Crystal  Space group  Case  Functional  Remark  Result
Cu12NbO4(PO4)3  P3m1, no. 156  -  r2SCANh  -  volume per atom 11.8 Å^3/atom
Sr3Ga2O6  I4/mmm, no. 139  -  r2SCAN, averaged at 300 K, over all directions  -  average effective mass of holes 1.24 m_e
Ca3Au4Ga4  Immm  (114) surface  r²SCAN  -  vacuum work function 3.63 eV
InGaN2  I-42d, no. 122  -  G₀W₀@r2SCAN (with r2SCAN's spin-orbit coupling added)  -  calculated lowest direct G₀W₀ quasiparticle gap including SOC 1.49 eV; calculated Eg,dir − Eg (G0W0+SOC) 0.00 eV
AgCd2InS4  Cm, no. 8  -  r2SCAN+rVV10  -  calculated Eg 0.56 eV
AgCu2PTe4  I-42m  (213) surface  r2SCAN+rVV10  -  γ_surf 0.48 J/m²
anti-CdCl2-type caesium oxide  -  -  r2SCAN+rVV10  -  net magnetization 0.00 μB/atom
normal spinel magnesium gallate  -  -  r2SCAN+rVV10  -  net magnetization 0.00 μB/atom
YCu2P2  P-3m1, no. 164  (10-11) face  r²SCAN  -  γ_surf 0.76 J/m²
Bi15O21(BO3)  P1  -  r2SCANh  -  calculated Eg 3.50 eV
Li5TaO5  C2/m, no. 12  Ge atom occupying a Ta lattice site  r2SCAN, against HSE06's band edges  -  acceptor ionization energy 1.59 eV; depth of the defect's deepest level from the nearer band edge 1.59 eV
DyNiGa2  Cmcm, no. 63  interstitial N atom  r²SCAN  4f moments left out  Eb of one added N atom 0.78 eV; relaxation volume of one N interstitial 8.7 Å³; ΔM_tot of the cell on adding one N atom 0.00 μ_B
GdAl2Si2  P-3m1, no. 164  -  r²SCAN  -  volumetric mass density 4.38 g/cm³; E_hull (compound itself excluded from the hull) -11 meV/atom; cohesive energy (E_coh) 4.52 eV/atom; density of states at the Fermi level 0.34 per eV per atom
TiNiAs2  P-3m1, no. 164  -  r²SCAN  -  rigidity modulus 72 GPa; E 184 GPa
Mg2TeSe  R3m, no. 160  (11-20) face  the study of adsorption in HSE06+D4 (starting from r2SCAN+rVV10's structures)  -  E_ads of CO (HSE06+D4) -0.53 eV
ZnGa2S4  P-42m  -  DD-RSH-CAM with spin-orbit coupling  -  calculated Eg 3.77 eV
MnCo  P4/mmm, no. 123  -  r²SCAN  -  volumetric mass density 7.99 g/cm³; E_hull (compound itself excluded from the hull) 122 meV/atom; cohesive energy (E_coh) 4.04 eV/atom; density of states at the Fermi level 0.49 per eV per atom
Ba3La4O9  Cc, no. 9  -  HSE06  -  calculated minimum direct energy gap 5.15 eV; volumetric mass density 6.54 g/cm³; E_hull (compound itself excluded from the hull) 50 meV/atom
BiAl7Ge8O28  P1, no. 1  -  HSE06  -  formation enthalpy -2.21 eV/atom
TiW2Re  F-43m, no. 216  (210) face  r²SCAN  -  vacuum work function 4.21 eV
ZnGaPS  R3m, no. 160  (11-20) face  r2SCAN+D3  -  depth of the valence band maximum below the vacuum level in semilocal DFT 5.75 eV; χ (semilocal DFT) 3.47 eV
SrAg8Cd3Zn12Ga8S32  P1  -  r2SCANh  -  calculated Eg 2.69 eV
WMo3  Fm-3m  (210) surface  r²SCAN  -  γ_surf 3.51 J/m²
Cu2AgSn  P63/mmc, no. 194  (20-23) face  r²SCAN  -  γ_surf 0.99 J/m²